zinc-blende GeSi, zirconium substituting for germanium (ZrGe), ordered host, charge-neutral defect with zirconium relaxed off-center, defect density 1E20/cm³ / r2SCAN + T-matrix and Boltzmann transport (remark: this method missed its lab check; the real, disordered material conducts heat much less well) / mean phonon relaxation rate due to defect scattering at 0.5 THz 0.041 ns⁻¹ / mean phonon relaxation rate due to defect scattering at 1 THz 0.73 ns⁻¹ / mean phonon relaxation rate due to defect scattering at 1.5 THz 4.7 ns⁻¹ / mean phonon relaxation rate due to defect scattering at 2 THz 31 ns⁻¹ / mean phonon relaxation rate due to defect scattering at 3 THz 110 ns⁻¹ / mean phonon relaxation rate due to defect scattering at 4 THz 74 ns⁻¹
4H-SiC [P63mc], Mg on C's site, 4H polytype, quasi-cubic (k) C site, charge +4, Mg relaxed off the site, like an interstitial beside a vacancy, no free-carrier scattering, 1e20 defects/cm³ / HSE06 (partly with r2SCAN force constants) + T-matrix and Boltzmann transport (remark: the same calculation in r2SCAN missed its lab check on dopants that give free carriers; the defect's scattering is probably a little low; from a small supercell, whose images affect the defect strongly; rough, as an atom is too loosely held to be harmonic) / mean phonon relaxation rate due to defect scattering at 2 THz 4.4 ns⁻¹ / mean phonon relaxation rate due to defect scattering at 3 THz 13 ns⁻¹ / mean phonon relaxation rate due to defect scattering at 4 THz 13 ns⁻¹ / mean phonon relaxation rate due to defect scattering at 6 THz 150 ns⁻¹ / mean phonon relaxation rate due to defect scattering at 8 THz 190 ns⁻¹ / mean phonon relaxation rate due to defect scattering at 12 THz 210 ns⁻¹
beta-Ga₂O₃ [C2/m], copper substituting for gallium (CuGa), defect density 1e20 cm⁻³, oct. Ga site, charge state 0, 2S = 2 / HSE06 (partly with r2SCAN force constants) + T-matrix and Boltzmann transport (remark: the same calculation in r2SCAN missed its lab check; leaves out scattering by the defect's spin or reorientation) / mean phonon relaxation rate due to defect scattering at 1.5 THz 0.25 ns⁻¹ / mean phonon relaxation rate due to defect scattering at 2 THz 0.78 ns⁻¹ / mean phonon relaxation rate due to defect scattering at 3 THz 3.2 ns⁻¹ / mean phonon relaxation rate due to defect scattering at 4 THz 20 ns⁻¹ / mean phonon relaxation rate due to defect scattering at 6 THz 25 ns⁻¹
ZnInGaO₄ [R3m], scandium substituting for zinc (ScZn), modeled as ordered, q = +1 defects at 1E20/cm³, no phonon scattering by electrons or holes / r2SCAN + T-matrix and Boltzmann transport (remark: this method missed its lab check on dopants that give free carriers; the defect's scattering is probably a little low; the real, disordered material conducts heat much less well) / mean phonon relaxation rate due to defect scattering at 0.5 THz 0.0031 ns⁻¹ / mean phonon relaxation rate due to defect scattering at 1 THz 0.035 ns⁻¹ / mean phonon relaxation rate due to defect scattering at 1.5 THz 0.18 ns⁻¹ / mean phonon relaxation rate due to defect scattering at 2 THz 0.77 ns⁻¹ / mean phonon relaxation rate due to defect scattering at 3 THz 20 ns⁻¹ / mean phonon relaxation rate due to defect scattering at 4 THz 15 ns⁻¹
alpha-Al₂O₃ [R3̄c], cobalt substituting for aluminum (CoAl), defect conc. 1E20/cm3, q = -1, 3 unpaired e⁻, excl. free-carrier scattering / r2SCAN + T-matrix and Boltzmann transport (remark: this method missed its lab check on dopants that give free carriers; the defect's scattering is probably a little low; leaves out scattering by the defect's spin or reorientation) / mean phonon relaxation rate due to defect scattering at 2 THz 0.26 ns⁻¹ / mean phonon relaxation rate due to defect scattering at 3 THz 1.8 ns⁻¹ / mean phonon relaxation rate due to defect scattering at 4 THz 10 ns⁻¹ / mean phonon relaxation rate due to defect scattering at 6 THz 140 ns⁻¹ / mean phonon relaxation rate due to defect scattering at 8 THz 99 ns⁻¹ / mean phonon relaxation rate due to defect scattering at 12 THz 110 ns⁻¹
BN [F4̄3m], silicon substituting for boron (SiB), 1×10²⁰ cm⁻³ of defects in the +1 charge state, neglecting phonon-carrier scattering / HSE06 (partly with r2SCAN force constants) + T-matrix and Boltzmann transport (remark: the same calculation in r2SCAN missed its lab check on dopants that give free carriers; the defect's scattering is probably a little low) / mean phonon relaxation rate due to defect scattering at 3 THz 0.060 ns⁻¹ / mean phonon relaxation rate due to defect scattering at 4 THz 0.20 ns⁻¹ / mean phonon relaxation rate due to defect scattering at 6 THz 1.3 ns⁻¹ / mean phonon relaxation rate due to defect scattering at 8 THz 6.4 ns⁻¹ / mean phonon relaxation rate due to defect scattering at 12 THz 140 ns⁻¹ / mean phonon relaxation rate due to defect scattering at 16 THz 96 ns⁻¹
bixbyite In₂O₃ [Ia3̄], molybdenum substituting for indium (MoIn), In position of site symmetry C2, defect charge +3, defect density 1E20/cm³, electron-phonon scattering not included / HSE06 (partly with r2SCAN force constants) + T-matrix and Boltzmann transport (remark: the same calculation in r2SCAN missed its lab check on dopants that give free carriers; the defect's scattering is probably a little low) / mean phonon relaxation rate due to defect scattering at 0.5 THz 0.092 ns⁻¹ / mean phonon relaxation rate due to defect scattering at 1 THz 1.4 ns⁻¹ / mean phonon relaxation rate due to defect scattering at 1.5 THz 6.7 ns⁻¹ / mean phonon relaxation rate due to defect scattering at 2 THz 24 ns⁻¹ / mean phonon relaxation rate due to defect scattering at 3 THz 130 ns⁻¹ / mean phonon relaxation rate due to defect scattering at 4 THz 130 ns⁻¹
C [Fd3̄m], sulfur at a substitutional site (SC), 1×10²⁰ cm⁻³ of defects in the +2 charge state, neglecting phonon-carrier scattering / PBEsol (partly with r2SCAN force constants) + T-matrix and Boltzmann transport (remark: the same calculation in r2SCAN missed its lab check on dopants that give free carriers; from a small supercell, whose images affect the defect strongly) / mean phonon relaxation rate due to defect scattering at 4 THz 0.16 ns⁻¹ / mean phonon relaxation rate due to defect scattering at 6 THz 0.94 ns⁻¹ / mean phonon relaxation rate due to defect scattering at 8 THz 3.9 ns⁻¹ / mean phonon relaxation rate due to defect scattering at 12 THz 78 ns⁻¹ / mean phonon relaxation rate due to defect scattering at 16 THz 130 ns⁻¹ / mean phonon relaxation rate due to defect scattering at 24 THz 67 ns⁻¹